DFT results

Within DFT-r2SCAN, Er2RhB6 (Pbam) is found to have an incompressibility of 205 GPa.